Calculated properties

Within vdW-DF, ZrSi4C2Ge3 (R3m) is found to have a density of states within about 0.2 eV of the Fermi level of 0.411 states/eV per atom.

LaYO3 (P-3m1) (+3% biaxial strain in the (0001) plane) was studied in PET-OMat-S (machine-learned potential), where its volume equals 16 Å³/atom.

Within DFT-r2SCAN, CdHgPBr (Pmm2) is found to have a computed smallest direct gap of 1.370 eV.

TiFe$_5$O$_8$ (R-3m) was studied in DFT-r2SCAN, where its largest spin moment on one atom equals 3.850 μB.

CaNi2 (Fd-3m) (on the lattice of CaPd2) was studied in AM05, where its density of states within about 0.2 eV of the Fermi level equals 1.056 states/eV per atom, its spin polarisation near the Fermi level equals -29.24 % and its largest spin moment on one atom equals 0.263 μB.

Ga$_3$AlPAs$_3$ (Amm2) was studied in AM05, where its computed band gap equals 0.6 eV.

rock-salt AlAs (Fm-3m) was studied in DFT (LDA), where its density of states within about 0.4 eV of the Fermi level equals 0.381 states/eV per atom.

Within DFT-PBEsol, HfZrO$_3$Te (Pmm2) is found to have a lowest optical phonon at the zone centre (negative if imaginary) of 42.21 cm⁻¹, a mean electronic relative permittivity of 10.39 and a long-wavelength refractive index (mean over directions) of 3.223.

Sc5Al3N8 (P3m1) was studied in DFT-PBEsol, where its mean electron effective mass equals 0.56 m_e.

GeSiC$_2$ (R3m) (at a pressure of 4.5 GPa) was studied in PBE+D3(BJ), where its change in volume equals -23.54 %.

Within PET-OMat-S (machine-learned potential), TiWAl$_2$Co$_2$ (Pm) is found to have a formation energy of -0.3 eV/atom.

Within r2SCAN+rVV10, Nd2CuO4 (I4/mmm) (remark: doubtful: it includes the strain energy of another functional's geometry) is found to have a formation energy of -2.9 eV/atom.

CdCo$_3$O$_4$ (R-3c) was studied in DFT-r2SCAN, where its net magnetic moment equals 0.0 μB/atom.

Sc$_3$In$_2$N$_5$ (I4/mmm) was studied in PBEsol0 (remark: doubtful: the step to a band edge, which was taken from another method's bands, may not hold here), where its computed band gap equals 1.9 eV.

Within DFT-PBE, magnetite (Fe3O4) (Fd-3m) (remark: not the ground state) is found to have a largest spin moment on one atom of 3.876 μB. In experiments on it, the ordered moment is 3.7 μB (powder, for Fe, 298 K, B (octahedral) site, room temperature uncertain).

Within rigid-ion Morse (force field), Mg$_4$SnSiO$_8$ (F-43m) (ε$_{biax}$ = -1.6% in the (001) plane) is found to have an energy relative to the unstrained cell of 3.224 meV/atom and a mean in-plane stress, positive in tension of -3.055 GPa.